First-principles data

compound; space group; theory; volume [Å³/atom]
TlCa₄O₅; I4/m, tetragonal; r2SCAN+rVV10; 14.2